a-Zn$_2$SiO$_4$, reaction Si-O + NH3 → Si-NH2 + H-O of one molecule with one Si-O bond, attack on Si with 4 O ligands, at one bond of length 1.63 Å selected for a low TS, leaving O attached to 1 Si and 2 Zn at 112° and 141° relative to the bond by r2SCAN on r2SCAN+rVV10 geometries (remark: barely checked against measurements; a learned potential made the glass; other bonds change too; probably about 0.2 eV too low, to judge by coupled cluster on molecules; the search is unsure in glasses with a metal; includes the molecule's move from another atom, where it may react more easily; the attacked bond doesn't fully break) => E$_{TS}$ − E(lowest state of the molecule beside the bond) 1.47 eV
amorphous Al2O3 with 7.2 F per nm², ligand transfer F* + AlCl3 → Cl* + AlFCl2, which hands Cl to a top Al atom (originally bonded to 2 O and 2 F), 1.11 nm² cell by RPBE//r2SCAN+rVV10 (remark: r2SCAN+rVV10 missed its lab check on barriers; one patch of a glass that a learned potential made; the barrier may be largely the molecule's release from another site; the surface is metastable, as it has a lower form) => E(TS) − E(adsorbed state) 0.89 eV, ΔE$_{TS}$ (relative to the separated reactants) -0.03 eV, reverse activation energy from the adsorbed products 0.75 eV, effective barrier including desorption, defined as the largest rise from any state to a later state 0.99 eV
(101) face of α-cristobalite (SiO$_2$) bearing 4.9 single silanols (≡Si–OH) per square nanometre, reaction Si-O-H* + InMe3 → Si-O-InMe2* + CH4 (next cycle's ligand exchange; following O-H* + SiCl4 → O-SiCl3* + HCl and then O-SiCl3* + H2O → O-SiCl2(OH)* + HCl and then O-SiCl2(OH)* + H2O → O-SiCl(OH)2* + HCl and then O-SiCl(OH)2* + H2O → O-Si(OH)3* + HCl; the grafted Si is bonded to one O of the surface), cell area 1.63 nm² by HSE06-D3(BJ)//r2SCAN+rVV10 with a CCSD(T) cluster correction (remark: r2SCAN+rVV10 missed its lab check on barriers) => E$_{act}$ (adsorbed reactants → TS) 0.83 eV, ΔE$_{TS}$ (vs. separated reactants) -0.11 eV, reverse activation energy relative to the adsorbed products 1.63 eV, overall barrier for reaction and desorption, taken as the largest uphill energy difference from any earlier to any later state 0.83 eV
hydroxylated monoclinic-phase HfO$_2$(-111) at 2.3 terminal plus 2.3 bridging OH per nm², reaction OH* + tBuOH → OtBu* + H2O (surface group's replacement), cell area 1.31 nm² by RPBE//r2SCAN+rVV10 (remark: not checked against measurements; a lower path may exist; the barrier may be largely the molecule's release from another site) => E$_{act}$ (adsorbed reactants → TS) 0.45 eV, ΔE$_{TS}$ (vs. separated reactants) 0.27 eV, reverse activation energy relative to the adsorbed products 0.04 eV, overall barrier for reaction and desorption, taken as the largest uphill energy difference from any earlier to any later state 0.50 eV
GaN(0001) with three F for every four top Ga atoms, ligand transfer F* + Si(CH3)4 → CH3* + SiF(CH3)3, which hands CH3 to a top Ga atom (originally bonded to 3 N and 3 F), 1.40 nm² supercell by RPBE//r2SCAN+rVV10 (remark: r2SCAN+rVV10 missed its lab check on barriers; a higher saddle may lie on the way; the polar slab has an unscreened field) => E(TS) − E(adsorbed state) 0.47 eV, ΔE$_{TS}$ (relative to the separated reactants) 0.85 eV, reverse activation energy from the adsorbed products 1.07 eV
otherwise H-terminated Si(110), reaction CH3* + H* → CH4(g) (recombinative desorption) at two top atoms that face each other across a trough (Si-CH3 and Si-H), 1.25 nm² supercell by rev-vdW-DF2//r2SCAN+rVV10 (remark: r2SCAN+rVV10 missed its lab check on barriers) => activation energy from the start of the reaction path 2.77 eV, reverse activation energy from the adsorbed products 0.88 eV
otherwise H-covered Ge(001) with a (2×1) reconstruction, reaction Si3H8(g) → Si2H5* + SiH3* (dissociative adsorption; Si2H5 goes to the Ge atom and SiH3 to the Sn atom) at the two atoms of one dimer (bare Ge and bare Sn), 2.56 nm² supercell by HSE06-D3(BJ)//r2SCAN+rVV10 (remark: r2SCAN+rVV10 missed its lab check on barriers; one fragment hasn't reached its own site) => barrier height referenced to the adsorbed state 0.30 eV, energy of the transition state above the separated reactants -0.50 eV, overall energy barrier (largest rise from any state to a later one) 0.30 eV
hydroxylated anatase TiO2(001), with 4.7 terminal OH per nm², reaction O-H* + AlCl3 → O-AlCl2* + HCl (first ligand exchange), 1.28 nm² cell by rev-vdW-DF2//r2SCAN+rVV10 (remark: r2SCAN+rVV10 missed its lab check on barriers) => kinetic barrier, largest minimum-to-TS energy rise 0.91 eV, energy of the transition state above the separated reactants -1.09 eV, reverse barrier from an intermediate 0.62 eV
a-SnO$_2$, reaction Sn-O + HBr → Sn-Br + H-O of one molecule with one Sn-O bond, attack at the Sn of one SnO6 unit, 2.05 Å bond taken as typical, leaving O shared by 3 Sn at 102° and 130° to this bond by PBE0-D3(BJ) on r2SCAN+rVV10 geometries (remark: barely checked against measurements; a learned potential made the glass; other bonds change too; probably about 0.2 eV too low, to judge by coupled cluster on molecules; the search is unsure in glasses with a metal) => E$_{TS}$ − E(lowest state of the molecule beside the bond) 0.04 eV
AlN (10-10) facet with one Al–NH$_2$ bond per top Al and one N–H bond per top N, reaction N-AlMe(OiPr)* + NH2 → N-Al(OiPr)(CH2)* + NH3 (hydrogen abstraction by a radical; following N-H* + AlMe2(OiPr) → N-AlMe(OiPr)* + CH4; the grafted Al is bonded to one N and one NH2 of the surface), cell area 0.93 nm² by r2SCAN+rVV10 (remark: not checked against measurements) => E$_{act}$ (adsorbed reactants → TS) 0.36 eV
organosilicate glass (SiCOH) with 25% of the bridging O atoms replaced by CH$_2$ (Si$_{32}$C$_{16}$O$_{48}$H$_{32}$ supercell), reaction Si-O + H2S → Si-SH + H-O of one molecule with one Si-O bond, at the bond with the lowest TS energy found by rev-vdW-DF2 on r2SCAN+rVV10 geometries (remark: barely checked against measurements; the glass is a bond-switching model; probably about 0.2 eV too low, to judge by coupled cluster on molecules) => E$_{TS}$ − E(lowest state of the molecule beside the bond) 1.39 eV
clean (110) surface of GaAs, reaction Zn(C2H5)2(g) → ZnC2H5* + C2H5* (dissociative adsorption; ZnC2H5 goes to the As atom and C2H5 to the Ga atom) at two bonded surface atoms (bare Ga and bare As), 1.35 nm² supercell by r2SCAN+rVV10 (remark: this method missed its lab check on barriers; no saddle was found; the barrier from the intact adsorbed state is unknown) => activation energy from the start of the reaction path 0.00 eV
pristine InAs(110) surface, reaction MeOH → OMe* + H* (dissociative adsorption), 1.57 nm² supercell by rev-vdW-DF2//r2SCAN+rVV10 (remark: r2SCAN+rVV10 missed its lab check on barriers) => barrier height referenced to the adsorbed state 1.44 eV, energy of the transition state above the separated reactants 0.68 eV, E$_a$,rev 0.42 eV
amorphous Ta3N5, reaction Ta-N + H2 → Ta-H + H-N of one molecule with one Ta-N bond, at one 2.15 Å bond picked as typical, with the attacked Ta bonded to 6 N, and the leaving N to 4 Ta at angles of 77°, 103° and 163° to the bond by rev-vdW-DF2 on r2SCAN+rVV10 geometries (remark: barely checked against measurements; a learned potential made the glass; other bonds change too; probably about 0.2 eV too low, to judge by coupled cluster on molecules; the search is unsure in glasses with a metal; the attacked bond doesn't fully break) => E$_{TS}$ − E(lowest state of the molecule beside the bond) 0.15 eV
TiN(111), with a full layer of NH in the places of the next N, reaction N-TiCl3* + NH3 + NH3 → N-TiCl2(NH2)* + NH3·HCl (co-reactant's ligand exchange; following N-H* + TiCl4 → N-TiCl3* + HCl; the grafted Ti is bonded to one N and two NH of the surface), 0.93 nm² supercell by r2SCAN+rVV10 (remark: this method missed its lab check on barriers; a higher saddle may lie on the way; the saddle covers only a later part of the step; the saddle covers only part of the step; the saddle may be that of another motion) => barrier height referenced to the adsorbed state 0.76 eV, energy of the transition state above the separated reactants -0.56 eV, reverse barrier from an intermediate 0.70 eV
hydroxylated monoclinic-phase ZrO$_2$ (-111), bridging OH site density 4.5 per nm², reaction O-H* + Ta(NtBu)(NEt2)3 → O-Ta(NtBu)(NEt2)2* + HNEt2 (first ligand exchange), 1.33 nm² supercell by rev-vdW-DF2//r2SCAN+rVV10 (remark: r2SCAN+rVV10 missed its lab check on barriers; a barrierless path may exist) => barrier height referenced to the adsorbed state 0.01 eV, energy of the transition state above the separated reactants -1.01 eV, reverse activation energy from the adsorbed products 1.11 eV, energetic span of the reaction path, desorption included (largest rise from any state to a later one) 0.28 eV
otherwise H-covered Ge(001) with a (2×1) reconstruction, reaction GeH3SiH3(g) → GeH3* + SiH3* (dissociative adsorption) at the two atoms of one dimer (bare Ge and bare Ge), 2.56 nm² supercell by HSE06-D3(BJ)//r2SCAN+rVV10 (remark: r2SCAN+rVV10 missed its lab check on barriers) => barrier height referenced to the adsorbed state 0.47 eV, energy of the transition state above the separated reactants -0.26 eV, E$_a$,rev 2.07 eV, overall energy barrier (largest rise from any state to a later one) 0.47 eV
(0001) surface of β-Si$_3$N$_4$ terminated by NH$_2$ (6.0 nm⁻²) and NH (6.0 nm⁻²), etch step (*N)GeF3 + HF(g) → *NH + GeF4(g) (HF breaking the last Ge-N back bond; once the site has reacted with 2 HF; Ge in place of the reacting Si atom; the site also has a dative bond to *NH; the site also has a dative bond to *NH2), cell area 1.50 nm² by HSE06-D3(BJ)//r2SCAN+rVV10 (remark: r2SCAN+rVV10 missed its lab check on barriers; a higher saddle may lie on the way; other bonds change too; the reference surface relaxed to a lower form) => E$_{act}$ (adsorbed reactants → TS) 1.73 eV, ΔE$_{TS}$ vs. isolated reactants 1.09 eV
clean GaSb(110), etch step *GaBr + HBr(g) → *GaBr-Br + H (on 1 Sb), where Br is shared with Ga (HBr splitting its H-Br bond; once the site has reacted with 1 HBr), cell area 1.58 nm² by r2SCAN+rVV10 (remark: not checked against measurements; a barrierless path may exist; a higher saddle may lie on the way; the molecule first splits at other atoms; the saddle covers only a later part of the step) => activation energy relative to the start of the reaction path 0.91 eV, ΔE$_{TS}$ vs. isolated reactants -0.25 eV
otherwise bare InN(11-20), reaction NH3(g) + H* → NH2* + H2(g) (exchange with a surface group; the molecule's H atom bonds to the surface group's H atom, and the rest of the molecule stays on the surface) at a surface In atom, 1.40 nm² supercell by ωB97M-V//r2SCAN+rVV10 (remark: not checked against measurements; a higher saddle may lie on the way; a lower path may exist; the barrier may be largely the molecule's release from another site; the saddle covers only a later part of the step) => barrier height referenced to the adsorbed state 1.82 eV, energy of the transition state above the separated reactants 0.13 eV, energetic span of the reaction path, desorption included (largest rise from any state to a later one) 1.88 eV
biaxially strained (+1.5%) clean Si(001)-(2×1), reaction Ga (adatom) + Si (top layer) → Ga (top layer) + Si (adatom) (an adatom's exchange into the top layer), 2.44 nm² supercell by HSE06-D3(BJ)//r2SCAN+rVV10 (remark: not checked against measurements; a bare dimer is flat rather than buckled in some state; its electronic state is in doubt; on this stretched face a flat dimer may be lower) => kinetic barrier, largest minimum-to-TS energy rise 1.42 eV, barrier of the reverse reaction, largest rise from a local minimum to a saddle point 0.92 eV
otherwise bare AlAs(110), reaction C2H5* + H* → C2H6(g) (recombinative desorption) at two bonded surface atoms (Al-C2H5 and As-H), 1.36 nm² supercell by HSE06-D3(BJ)//r2SCAN+rVV10 (remark: r2SCAN+rVV10 missed its lab check on barriers; a higher saddle may lie on the way) => activation energy barrier (E$_a$) 1.34 eV, reverse activation energy from the adsorbed products 1.64 eV
H-covered diamond(001)-2×1, reaction SiH3(g) + H* → SiH4(g) (abstraction by a radical) at a surface C atom, 1.01 nm² cell by r2SCAN+rVV10 (remark: this method missed its lab check on barriers) => barrier height referenced to the adsorbed state 0.70 eV, energy of the transition state above the separated reactants 0.53 eV, reverse activation energy from the adsorbed products 0.17 eV, energetic span of the reaction path, desorption included (largest rise from any state to a later one) 0.76 eV
(110) surface of MgF$_2$, ligand transfer F* + Ga(NMe2)3 → NMe2* + GaF(NMe2)2, which hands NMe2 to a top Mg atom (originally bonded to 5 F), 1.58 nm² supercell by HSE06-D3(BJ)//r2SCAN+rVV10 (remark: r2SCAN+rVV10 missed its lab check on barriers; a higher saddle may lie on the way; a lower path may exist) => E(TS) − E(adsorbed state) 1.90 eV, ΔE$_{TS}$ (relative to the separated reactants) -0.30 eV, reverse activation energy from the adsorbed products 0.18 eV, effective barrier including desorption, defined as the largest rise from any state to a later state 3.91 eV